formula, case, theory, remark, transition level above valence band of Si0.25Ge0.75 (+1/0) [eV], transition level below conduction band of Si0.25Ge0.75 (+1/0) [eV], transition level above valence band of amorphous SiO2 (+1/0) [eV], transition level below conduction band of amorphous SiO2 (+1/0) [eV]
interstitial H near the interface of SiO2 on relaxed Si0.25Ge0.75(001), "in a-SiO₂, 1.0 Å from interface 2, nearest neighbours 1 Ge + 1 Si (q = +1) and 1 Si (q = -1)", hybrid DFT (HSE06), one site in one model; a metastable level; this method missed its lab check, 0.57, 0.26, 4.95, 2.52